DFT results

We ran r²SCAN+U on Sr4CoFeO8 (space group Cmmm) and found that its other spins edge below the valence band top is 0.66 eV and its other spins edge above the conduction band bottom is 0.50 eV.
We ran r²SCAN+U on KMgMoF6 (space group Imma) and found that its other spins edge below the valence band top is 2.85 eV and its other spins edge above the conduction band bottom is 0.07 eV.
We ran r²SCAN+rVV10 on AmAl2Br8 (space group P2/c) and found that its other spins edge below the valence band top is 3.07 eV and its other spins edge above the conduction band bottom is 0.25 eV.
We ran r²SCAN+U on neptunium pentoxide (space group P2/c) and found that its other spins edge below the valence band top is 1.05 eV and its other spins edge above the conduction band bottom is 0.55 eV.
When Na4Cr3VSe8 (space group R-3m) is calculated with DFT-r2SCAN, the other spins edge below the valence band top is 0.18 eV and the other spins edge above the conduction band bottom is 1.10 eV.
When CrCa2O4 (space group C2) is calculated with r²SCAN+U, the other spins edge below the valence band top is 0.15 eV and the other spins edge above the conduction band bottom is 0.12 eV.
When Pu3LiRb4O12 (space group I4/m) is calculated with r²SCAN+U, the other spins edge below the valence band top is 0.46 eV and the other spins edge above the conduction band bottom is 0.24 eV.
When CsCo(SeO4)2 (space group P-1) is calculated with r²SCAN+U, the other spins edge below the valence band top is 0.02 eV and the other spins edge above the conduction band bottom is 2.85 eV.
We ran r²SCAN+U on K2PuF7 (space group C2/c) and found that its other spins edge below the valence band top is 0.35 eV and its other spins edge above the conduction band bottom is 0.97 eV.
We ran r²SCAN+U on Y2CuGe4O12 (space group P-1) and found that its other spins edge below the valence band top is 0.16 eV and its other spins edge above the conduction band bottom is 1.16 eV.
We ran r²SCAN+U on LiTlNpBr5 (space group C2/c) and found that its other spins edge below the valence band top is 1.15 eV and its other spins edge above the conduction band bottom is 0.53 eV.
When NpP4S12 (space group I4_1/a) is calculated with DFT-r2SCAN, the other spins edge below the valence band top is 0.07 eV and the other spins edge above the conduction band bottom is 0.97 eV.